Calculated properties

PBEsol on HSE06 geometries predicts that Pt incorporated on the Ga sublattice (Pt_{Ga}) in wurtzite gallium nitride (defect charge 0, electron spin 3/2, point symmetry close to C_3v) has a net spin magnetization summed over all Ga sites of 0.17 electrons, a net spin magnetization summed over all N sites of 1.43 electrons and a net spin magnetization summed over all Pt sites of 1.40 electrons.
r²SCAN molecular dynamics gives the recoil ejection of SiF from the surface of Si0.5Ge0.5(100)-(2×1), with one H on each dimer atom, then modified (H replaced by F: 3.3 per nm²) (single trajectory, recoil energy 7.502 eV, whole SiF group kicked along the outward surface normal, 3 Si–Ge bonds to the surface, group's Si atom 1.52 Å below the topmost atom, 1.22 nm² cell, 0 K) a pull-back force on SiF at 10.3 fs of 3.41 eV/Å, a pull-back force on SiF at 20.8 fs of 4.18 eV/Å, a pull-back force on SiF at 32.8 fs of 2.05 eV/Å, a pull-back force on SiF at 47.8 fs of 1.04 eV/Å, a pull-back force on SiF at 65.8 fs of 1.05 eV/Å and a pull-back force on SiF at 85.3 fs of 0.94 eV/Å.
optB88-vdW//rev-vdW-DF2 predicts that the reaction Ir(EtCp)(chd)(g) + 3/16 chd(g) → Ir(s) + cyclo[C(CHCH3)CHCHCHCH](g) + C6H6(g) + 9/8 CH4(g) (chd: 1,3-cyclohexadiene) (remark: this method missed its lab check, putting depositions too far uphill) has a ΔE_rxn (electronic) of -0.92 eV, a free energy change of the reaction at 200 °C, 1 bar of each gas of -2.59 eV, a free energy change of the reaction at 300 °C, 1 bar of each gas of -2.90 eV and a free energy change of the reaction at 400 °C, 1 bar of each gas of -3.22 eV.
HSE06-D3(BJ)//r²SCAN+rVV10 predicts that a neutral Al atom on Si's site in clean Si(001) 2×1 surface, four-dimer cell (1.18 nm² supercell) (remark: r2SCAN+rVV10 missed its lab check; may include the trapping of the dopant's carrier) has an energy of the atom in the outermost layer relative to the ninth layer of -1.43 eV, a segregation energy from the ninth to the second atomic layer, negative if favourable of -0.77 eV, an energy of the atom in the third layer between the dimer rows relative to the ninth layer of -0.67 eV, an E_seg(9→3), site below a dimer row, negative = favourable of -0.90 eV, an E_seg(9→4), inter-row site, negative = favourable of -0.48 eV and a ΔE_seg (L9 → L4, sub-dimer-row site), <0 favourable of -0.13 eV.
HSE06-D3(BJ)//r²SCAN+rVV10 gives the reaction H* + H* → H2(g) (recombinative desorption) at two neighbouring top atoms (C-H and C-H) on H-covered diamond(111) (cell area 0.88 nm²) (remark: not checked against measurements; a structure isn't fully relaxed) a reaction energy (to the adsorbed products, before desorption) of 4.31 eV and a gaseous product desorption energy of 0.08 eV.
r²SCAN+rVV10 gives tetragonal (P42/nmc) Hf0.5Zr0.5O2 with Sn on 6.25% of the cation sites and uncompensated vacancies on 1.56% of the O sites (stress-free, one quasi-random Hf15Zr15Sn2O63 cell) a mean Bader net atomic charge on tin of 2.02 e, a mean Bader net atomic charge on hafnium of 2.73 e, a mean Bader net atomic charge on zirconium of 2.69 e and a mean Bader net atomic charge on oxygen of -1.36 e.
DFT-r2SCAN gives an isolated [110] wire in vacuum, 1.27 nm in diameter, of molybdenum (Mo) in Im-3m (36 atoms/cell) (remark: not checked against measurements) an energy per atom relative to the bulk crystal at 0 K of 1.012 eV per atom and a (E − E_bulk)/A at 0 K (A the nominal surface area) of 3.28 J m-2.
DFT-r2SCAN gives substitutional Ni on the Si site at the interstitial-type Frank partial dislocation in silicon (Si) in Fd-3m (Burgers vector 1/3⟨111⟩, line along ⟨110⟩, fault plane (111), core structure: 5/7 ring, with every atom fourfold, one defect per 15.4 Å of line) (remark: this method missed its lab check) a binding energy to the dislocation (positive = attractive) for a mid-gap Fermi level, charge state 0 at the core and -1 in the bulk of 1.72 eV, a binding energy to the dislocation in charge state 0 (positive = attractive) of 1.69 eV and a binding energy to the dislocation in charge state -1 (positive = attractive) of 1.71 eV.
ωB97M-V//ωB97X-D3(BJ) predicts that the gas-phase ligand exchange WOCl4 + SiH(CH3)3 → WH(O)Cl3 + SiCl(CH3)3 (remark: not checked against measurements) has a ΔH_rxn at 298 K of -45.5 kJ mol⁻¹, a Gibbs free energy of reaction at 100 °C and 1 bar of -52.0 kJ mol⁻¹, a Gibbs free energy of reaction at 200 °C and 1 bar of -53.9 kJ mol⁻¹, a Gibbs free energy of reaction at 300 °C and 1 bar of -55.9 kJ mol⁻¹ and a Gibbs free energy of reaction at 400 °C and 1 bar of -57.8 kJ mol⁻¹.
DFT (LDA) gives monoclinic (P21/c) ZrO2 with In on 6.25% of the cation sites and Nb on 6.25% of the cation sites (stress-free, one quasi-random Zr28In2Nb2O64 cell) (remark: not checked against measurements) a relative energy with respect to the ferroelectric Pca2_1 phase of -32.1 meV per formula unit.
PBE0-D3(BJ)/SMD//B3LYP-D4 gives Ge–Ge bond oxidation in GeHF2-GeH3 (a germanium cluster model) by H2O2 in aqueous solution (3 extra explicit H2O, [etchant] = 1 M, multistep oxidation pathway) (remark: this method missed its lab check; ωB97M-V's barriers for Ge and SiGe are far above those from measured etch rates) an overall free-energy barrier ΔG‡ (25 °C, largest climb from the reactants or any earlier minimum) of 104.5 kJ mol⁻¹ and a lg(k/s⁻¹) per bond from Eyring theory at 25 °C and c(etchant) = 1 mol/L of -5.5.
transition-state theory on RPBE//r²SCAN+rVV10 gives the etch step (*O)2SiF2 + HF(g) → (*O)SiF3 + *OH (HF breaking the Si-O back bond; once the site has reacted with 1 HF) on amorphous SiO2 terminated with free OH groups at 1.4 per nm² (Si site, starting coordination 2 F (1.58, 1.58 Å) + 2 O (1.59, 1.60 Å), rupture of the 1.60 Å bond, lateral cell area 1.45 nm²) (remark: r2SCAN+rVV10 missed its lab check on barriers; one patch of a glass that a learned potential made; one site of one small amorphous model; the surface is metastable, as it has a lower form) a log10 of the reaction rate per free site in s⁻¹ from the gas phase at 1 Torr and 25 °C of -11.7, a log10 of the reaction rate per free site in s⁻¹ from the gas phase at 1 Torr and 250 °C of -5.7 and a log10 of the reaction rate per free site in s⁻¹ from the gas phase at 1 Torr and 600 °C of -2.4.
one-shot HSE06 on r²SCAN+rVV10 orbitals and geometries gives a self-supporting (011)-cut sheet of orthorhombic HfO2 (polar space group Pmn2_1, No. 31) made up of 5 layers of cations (hkl for a 3.4 × 5.1 × 3.8 Å cell, 1 × (F⁻ added on the + face, O → F on the − face) per 43 Å² cell) (remark: not checked against measurements; it may have no barrier to the lower form; only metastable; the k-mesh can miss a band edge) an electron affinity χ of the positively poled surface, referenced to the bulk conduction band minimum of 3.70 eV and a bulk-referenced electron affinity (negative polarization face) of 3.28 eV.
LAK on r²SCAN geometries predicts that an O atom (neighbours Ga at 1.85 Å (which has 4 O), Zn at 1.90 Å (4 O), Zn at 1.94 Å (4 O); 2.35 Å from the defect) at interstitial H (charge 0; as H on metal; nearest metals Zn at 1.8 Å, Zn at 1.8 Å, In at 2.7 Å, Ga at 2.9 Å and In at 3.1 Å) in low-density a-InGaZnO4 (ρ = 4.75 g/cm³) (remark: a learned potential made the glass; the structure isn't a minimum in HSE06; this form is never the stable one in HSE06) has a Ns↑ − Ns↓ in the atom's PAW sphere of 0.006 electrons and an atomic p spin population (PAW sphere) of 0.109 electrons.
B2GP-PLYP-D3(BJ)//ωB97X-D3(BJ) predicts that gaseous WCl2 (name: tungsten dichloride) (remark: a ground state's spin is unsure) has an electronic energy of the triplet state with respect to the quintet state of 0.14 eV.
PBEsol on r²SCAN+rVV10 geometries predicts that Zr-alloyed SrTiO3 perovskite with 7 Zr on the Ti sublattice per 8 formula units (one special quasirandom structure relaxed to zero stress, space group P-1, pseudocubic a ≤ b ≤ c) (remark: not checked against measurements) has a ⟨Z*aa⟩ of Ti of 6.41 e, a bb component of the Born effective charge tensor averaged over Ti sites of 6.32 e, an average Born effective charge of Ti along the c axis of 6.43 e, a ⟨Z*aa⟩ of O of -2.85 e, a bb component of the Born effective charge tensor averaged over O sites of -2.86 e and an average Born effective charge of O along the c axis of -2.87 e.
optB88-vdW//rev-vdW-DF2 gives loss of one Cl atom from adsorbed CH3Cl to the surface, forming CH3* and Cl*, on Al-terminated Al3Ta(110) (remark: the same calculation in rev-vdW-DF2 missed its lab check) an Ea from the adsorbed reactant of 0.56 eV and an ETS relative to the gas-phase reactant of 0.17 eV.
r²SCAN+rVV10 gives tin-doped ZrO2, antipolar orthorhombic phase (Pbca), dopant concentration 25% of cation sites (zero stress, one Zr24Sn8O64 special quasirandom structure (SQS)) an effective CN of Sn of 6.9, an average bond length lav of Sn of 2.132 angstrom, an effective CN of Zr of 6.8, an average bond length lav of Zr of 2.149 angstrom, an effective CN of O of 3.5 and an average bond length lav of O of 2.143 angstrom.
PBE0-D3(BJ) on r²SCAN+rVV10 geometries predicts that the reaction Ta-O + NH3 → Ta-NH2 + H-O of one molecule with one Ta-O bond in glassy Ta2O5 (one bond chosen as representative, 2.07 Å long, coordination 6 O at the attacked Ta and 3 Ta at the leaving O, angles to the bond at that O 106° and 106°) (remark: a learned potential made the glass; the attacked bond doesn't fully break) has a computed Γ–Γ gap of the periodic cell in the product configuration of 5.49 eV.
ωB97M(2)//PBE0-D3(BJ) predicts that the gas-phase reaction Be(OMe)2 → Be(OMe) + OMe (remark: not checked against measurements) has an enthalpy of bond dissociation at 298 K of 498.6 kJ mol⁻¹.
ωB97M-V/SMD//B3LYP-D4 predicts that hydrolysis of the Si–O bond in the SiO2 cluster model Si(OH)3-OSi(OH)3 by H2O in aqueous solution (in neat water with 2 additional explicit waters, associative route) (remark: this method missed its lab check) has an overall free-energy barrier ΔG‡ (25 °C, largest climb from the reactants or any earlier minimum) of 88.5 kJ mol⁻¹ and a common logarithm of the transition-state theory (TST) rate per bond per second in pure water at 25 °C of -2.7.
transition-state theory on optB88-vdW//r²SCAN+rVV10 gives bis(ethylcyclopentadienyl)ruthenium adsorbed on a full inhibitor layer of iodoethane (bound by EtI → C2H4* + I* + ½ H2; 2.5 per nm²) on pristine Ru(0001) (1.57 nm² supercell, gas pressure 10 Pa) (remark: not checked against measurements; with estimated vibrations) a log10 of the equilibrium fractional coverage by the intact molecule at 250 °C, ignoring reactions of -5.1.
DFT-HSE06 predicts that O-site vacancy in 1:1 In:Zn amorphous oxide (cation atomic ratio) (site-averaged (5 sites), O site coordinated by 2 In + 2 Zn) (remark: a learned potential made the glass; not checked against measurements) has a lowest single-hop barrier, charge +2, vacancy moving of 0.80 eV.
HSE06-D3(BJ)//r²SCAN+rVV10 predicts that the etch step (*C)3SiF + H(g) → Si-H-C, with the radical bridging the two atoms whose bond has parted (H• breaking the Si-C back bond, from the C side) on F-terminated 4H-SiC(0001) (one F per surface Si atom) (cell area 0.98 nm²) (remark: not checked against measurements; on the hexagonally stacked one of this polytype's two terraces) has a relative energy of the product (separated reactants = 0) of 1.04 eV.
r²SCAN-D4//PBE0-D3(BJ) gives the gas-phase reaction Mo(NtBu)2Cl2 → Mo(NtBu)2Cl + Cl an enthalpy of bond dissociation at 298 K of 421.1 kJ mol⁻¹.
DFT-r2SCAN predicts that a Zn atom (neighbours O at 1.93, 1.94, 1.95 and 1.99 Å; nearest metal Zn at 2.73 Å) in amorphous InGaZnO_x (In/Ga/Zn molar ratio 2/1/1) (melt-quench model no. 1, without defects) (remark: not checked against measurements; a learned potential made the glass) has a Zn 1s binding energy shift in the initial-state approximation, relative to the Zn mean in the pristine film of -0.35 eV.
LC-ωPBE-D3(BJ)/SMD//B3LYP-D4 predicts that the aqueous cleavage of the B-O bond of B(OH)2-OSi(OH)3 (a cluster model of borosilicate glass) by water (helped by H3PO4) (3 further explicit waters, etchant at 1 mol/L, associative path) (remark: this method missed its lab check; in ωB97M-V/SMD it lies below a neighboring minimum, so is no barrier from that side) has a Gibbs energy ΔG at 25 °C of transition state 2 (2 hydrogen transfers) referenced to infinitely separated reactants of 49.6 kJ mol⁻¹ and a ΔG(separated reactants → B-O cleavage TS3) at 25 °C of 53.2 kJ mol⁻¹.
HSE06 on r²SCAN geometries gives an O atom (bonded to 2 In and 2 Zn; 3.63 Å from the defect) at interstitial H (charge -1; as a hydroxyl; nearest metals In at 2.6 Å, In at 2.8 Å, Zn at 2.8 Å, In at 2.9 Å and Zn at 3.0 Å) in amorphous InGaZnO_x (In/Ga/Zn molar ratio 4/2/3) (remark: such values missed their lab check; a learned potential made the glass; it may ionize in a larger cell; metals trap two of the electrons, and in HSE06 such forms are almost never as stable as charge +1; the sign means little, as η is near 1) a ¹⁷O quadrupole coupling constant (C_Q) of 2.87 MHz.
LAK on r²SCAN geometries gives an O atom (bonded to 2 In and 1 Ga; to 2 In and 2 Ga without the defect; 2.73 Å from the defect) at interstitial H (charge -1; as a hydroxyl; nearest metals Ga at 2.4 Å, Ga at 2.4 Å, In at 2.5 Å, In at 2.6 Å and Ga at 3.0 Å) in amorphous ternary oxide containing indium and gallium in a mole ratio of 1 to 5 (remark: such values missed their lab check; a learned potential made the glass; metals trap two of the electrons, and in HSE06 such forms are almost never as stable as charge +1) a ¹⁷O quadrupole coupling constant (C_Q) of 4.47 MHz.
collision theory for hard spheres 5 Å across predicts that the gas-phase oxidative addition RhCp(CO) + HCl → RhHCpCl(CO) (remark: not checked against measurements; no saddle was found, and the real rate may be far lower; may be far slower at low pressure) has an upper bound on log10 k_HPL at 100 °C (k in cm³/molecule/s) of -9.4, an upper bound on log10 k_HPL at 200 °C (k in cm³/molecule/s) of -9.3, an upper bound on log10 k_HPL at 300 °C (k in cm³/molecule/s) of -9.3 and an upper bound on log10 k_HPL at 400 °C (k in cm³/molecule/s) of -9.3.
r²SCAN+rVV10 gives the etch step CF4(g) → CF2 (on 1 O) + 2 F (each on 1 Al) (CF4 breaking its C-F bond) on bare α-Al2O3(0001) (1.37 nm² cell) a r(F-C) at the TS, bond broken of 2.37 angstrom and a lower bound on the imaginary-mode wavenumber of the transition state of 174 cm-1.
HSE06 on r²SCAN geometries predicts that an O atom (bonded to 1 In and 3 Zn; 3.77 Å from the defect) at interstitial H (charge +1; as a hydroxyl; nearest metals Zn at 2.4 Å, Zn at 2.5 Å, In at 2.8 Å, Ga at 3.0 Å and In at 3.1 Å) in amorphous InGaZnO_x (In/Ga/Zn molar ratio 2/1/2) (remark: such values missed their lab check; a learned potential made the glass) has a ¹⁷O quadrupole coupling constant (C_Q) of 2.22 MHz.